First-principles data

Formula	System	Method	Lowest Wiberg index of any arsenic–chlorine bond	max. WBI(As–Cl)	WBI(As–OH)
aqueous [AsCl2(OH)2]⁻ ion	disphenoidal geometry, multiplicity 1	ωB97M-V/SMD//B3LYP-D4 with no outer waters	0.30	0.65	0.79